Simulation summary

clean (111) surface of rhodium, Cl atom (bonded to Si, and to Rh of the surface; one of 2 alike) of intact adsorbed SiMeCl3, adsorbed at a surface density of 1.01 × 10¹⁴ per cm² by r2SCAN+rVV10 (remark: at best metastable, as a reacted form is lower) => bond length d(Cl-Si) 2.07 Å, r(Cl_ads–Rh_surf) 2.61 Å, z − z(top heavy atom of the adsorbate-free surface) 2.7 Å
OH-terminated m-HfO2(-111) (terminal OH: 2.3 nm⁻², bridging OH: 2.3 nm⁻²), Cl atom (bonded to Si; accepting an H bond from O) of intact adsorbed SiMeCl3, adsorbed at a surface density of 0.76 × 10¹⁴ per cm² by r2SCAN+rVV10 (remark: at best metastable, as a reacted form is lower) => bond length d(Cl-Si) 2.25 Å, H···A contact length of the accepted hydrogen bond (D = O) 2.21 Å, z − z(top heavy atom of the adsorbate-free surface) 2.0 Å